Simulation summary

OH-terminated amorphous SiO2 (4.1 OH nm⁻²), AlCl3 adsorbed, simulation cell cross-section 1.45 nm² by transition-state theory on optB88-vdW//r²SCAN+rVV10 (remark: not checked against measurements; one patch of a glass that a learned potential made; the reference surface relaxed to a lower form; the slab has a lower form) => Arrhenius activation energy of molecular desorption (250 °C) 1.73 eV, log10 of the rate constant of molecular desorption in s⁻¹ (150 °C) -3.5, log10 of the rate constant of molecular desorption in s⁻¹ (250 °C) 0.5, log10 of the rate constant of molecular desorption in s⁻¹ (350 °C) 3.1, log10 of the rate constant of molecular desorption in s⁻¹ (450 °C) 5.0
a-Si3N4 surface bearing 4.3 NH2 groups and 4.3 NH groups per nm², (tert-butyl)phosphine adsorbed, simulation cell cross-section 1.16 nm² by transition-state theory on HSE06-D3(BJ)//r²SCAN+rVV10 (remark: not checked against measurements; one patch of a glass that a learned potential made; the slab has a lower form) => Arrhenius activation energy of molecular desorption (250 °C) 0.54 eV, log10 of the rate constant of molecular desorption in s⁻¹ (150 °C) 9.8, log10 of the rate constant of molecular desorption in s⁻¹ (250 °C) 11.1, log10 of the rate constant of molecular desorption in s⁻¹ (350 °C) 11.9, log10 of the rate constant of molecular desorption in s⁻¹ (450 °C) 12.4
clean W(110), bis(ethylbenzene)molybdenum adsorbed on a full inhibitor layer of acetylacetone (enol) (bound by Hacac → C5H7O2* + ½ H2; 2.7 per nm²), simulation cell cross-section 1.48 nm² by transition-state theory on optB88-vdW//r²SCAN+rVV10 (remark: not checked against measurements; with estimated vibrations) => Arrhenius activation energy of molecular desorption (250 °C) 0.83 eV, log10 of the rate constant of molecular desorption in s⁻¹ (150 °C) 8.6, log10 of the rate constant of molecular desorption in s⁻¹ (250 °C) 10.5, log10 of the rate constant of molecular desorption in s⁻¹ (350 °C) 11.7
bare Mo(110), (cyclopentadienyl)indium adsorbed, 1.12 nm² cell by transition-state theory on r²SCAN+rVV10 (remark: the adsorbed molecule has a nearly broken bond) => Arrhenius activation energy of molecular desorption (250 °C) 2.71 eV, log10 of the prefactor of molecular desorption in s⁻¹ (250 °C) 17.1, log10 of the rate constant of molecular desorption in s⁻¹ (150 °C) -15.2, log10 of the rate constant of molecular desorption in s⁻¹ (250 °C) -9.0, log10 of the rate constant of molecular desorption in s⁻¹ (350 °C) -4.8, log10 of the rate constant of molecular desorption in s⁻¹ (450 °C) -1.8
clean a-HfO2 surface, RuO4 adsorbed, simulation cell cross-section 1.19 nm² by transition-state theory on optB88-vdW//r²SCAN+rVV10 (remark: not checked against measurements; one patch of a glass that a learned potential made) => Arrhenius activation energy of molecular desorption (250 °C) 1.23 eV, log10 of the rate constant of molecular desorption in s⁻¹ (150 °C) 2.5, log10 of the rate constant of molecular desorption in s⁻¹ (250 °C) 5.3, log10 of the rate constant of molecular desorption in s⁻¹ (350 °C) 7.2, log10 of the rate constant of molecular desorption in s⁻¹ (450 °C) 8.5
OH-terminated amorphous Al2O3 (7.2 OH nm⁻²), Mo(CO)6 adsorbed on a full inhibitor layer of (dimethylamino)trimethylsilane (bound by SiMe3(NMe2) + H* → SiC3H9* + C2H7N; 2.7 per nm²), simulation cell cross-section 1.11 nm² by transition-state theory on ωB97M-V//r²SCAN+rVV10 (remark: not checked against measurements; one patch of a glass that a learned potential made; the slab has a lower form; with estimated vibrations) => Arrhenius activation energy of molecular desorption (250 °C) 0.56 eV, log10 of the rate constant of molecular desorption in s⁻¹ (150 °C) 9.7, log10 of the rate constant of molecular desorption in s⁻¹ (250 °C) 11.0, log10 of the rate constant of molecular desorption in s⁻¹ (350 °C) 11.9
clean Ru(0001), tetrakis(dimethylamido)hafnium adsorbed on a full inhibitor layer of methanesulfonic acid (bound by MeSO3H → CH3SO3* + ½ H2; 5.7 per nm²), less one molecule per cell,, simulation cell cross-section 1.57 nm² by transition-state theory on r²SCAN+rVV10 (remark: not checked against measurements; the inhibitors move aside, over an unknown barrier; with estimated vibrations) => Arrhenius activation energy of molecular desorption (250 °C) 1.46 eV, log10 of the prefactor of molecular desorption in s⁻¹ (250 °C) 23.6, log10 of the rate constant of molecular desorption in s⁻¹ (150 °C) 6.2, log10 of the rate constant of molecular desorption in s⁻¹ (250 °C) 9.5, log10 of the rate constant of molecular desorption in s⁻¹ (350 °C) 11.8
monoclinic ZrO2(-111), hydroxylated (4.5 bridging OH per nm²), MoO2Cl2 adsorbed on a full inhibitor layer of ethanol (bound by EtOH + OH* → C2H5O* + H2O; 4.5 per nm²), less one molecule per cell,, simulation cell cross-section 1.33 nm² by transition-state theory on HSE06-D3(BJ)//r²SCAN+rVV10 (remark: not checked against measurements; with estimated vibrations) => Arrhenius activation energy of molecular desorption (400 °C) 2.26 eV, log10 of the rate constant of molecular desorption in s⁻¹ (250 °C) -3.2, log10 of the rate constant of molecular desorption in s⁻¹ (400 °C) 1.7, log10 of the rate constant of molecular desorption in s⁻¹ (550 °C) 4.8
clean Cu(111), bis(cyclopentadienyl)dimethylhafnium adsorbed, simulation cell cross-section 0.88 nm² by transition-state theory on optB88-vdW//r²SCAN+rVV10 (remark: not checked against measurements) => Arrhenius activation energy of molecular desorption (250 °C) 0.79 eV, log10 of the rate constant of molecular desorption in s⁻¹ (150 °C) 7.8, log10 of the rate constant of molecular desorption in s⁻¹ (250 °C) 9.7, log10 of the rate constant of molecular desorption in s⁻¹ (350 °C) 10.9, log10 of the rate constant of molecular desorption in s⁻¹ (450 °C) 11.7
pristine (100) surface of TiN, tricarbonyl(trimethylenemethane)ruthenium adsorbed on a full inhibitor layer of thiophene (bound by thiophene → C4H3S* + ½ H2; 3.9 per nm²), less one molecule per cell,, simulation cell cross-section 1.78 nm² by transition-state theory on rev-vdW-DF2//r²SCAN+rVV10 (remark: not checked against measurements; with estimated vibrations) => Arrhenius activation energy of molecular desorption (250 °C) 0.93 eV, log10 of the rate constant of molecular desorption in s⁻¹ (150 °C) 6.3, log10 of the rate constant of molecular desorption in s⁻¹ (250 °C) 8.5, log10 of the rate constant of molecular desorption in s⁻¹ (350 °C) 9.9
amorphous TiO2 with 4.1 OH per nm², MoCl5 adsorbed on a full inhibitor layer of butanethiol (bound by BuSH + OH* → C4H9S* + H2O; 2.7 per nm²), less one molecule per cell,, 1.46 nm² cell by transition-state theory on rev-vdW-DF2//r²SCAN+rVV10 (remark: not checked against measurements; one patch of a glass that a learned potential made; with estimated vibrations) => Arrhenius activation energy of molecular desorption (400 °C) 1.55 eV, log10 of the rate constant of molecular desorption in s⁻¹ (250 °C) 3.6, log10 of the rate constant of molecular desorption in s⁻¹ (400 °C) 7.0, log10 of the rate constant of molecular desorption in s⁻¹ (550 °C) 9.1
clean Pt(111), HfCl4 adsorbed on a full inhibitor layer of acetic acid (bound by AcOH → C2H3O2* + ½ H2; 7.2 per nm²), less one molecule per cell,, simulation cell cross-section 1.67 nm² by transition-state theory on r²SCAN+rVV10 (remark: not checked against measurements; with estimated vibrations) => Arrhenius activation energy of molecular desorption (250 °C) 1.14 eV, log10 of the prefactor of molecular desorption in s⁻¹ (250 °C) 17.2, log10 of the rate constant of molecular desorption in s⁻¹ (150 °C) 3.6, log10 of the rate constant of molecular desorption in s⁻¹ (250 °C) 6.2, log10 of the rate constant of molecular desorption in s⁻¹ (350 °C) 8.0
bare WC(0001), ending in W, tetrakis(dimethylamido)hafnium adsorbed, simulation cell cross-section 0.88 nm² by transition-state theory on optB88-vdW//r²SCAN+rVV10 (remark: not checked against measurements) => Arrhenius activation energy of molecular desorption (250 °C) 3.59 eV, log10 of the rate constant of molecular desorption in s⁻¹ (150 °C) -18.6, log10 of the rate constant of molecular desorption in s⁻¹ (250 °C) -10.4, log10 of the rate constant of molecular desorption in s⁻¹ (350 °C) -4.9, log10 of the rate constant of molecular desorption in s⁻¹ (450 °C) -0.9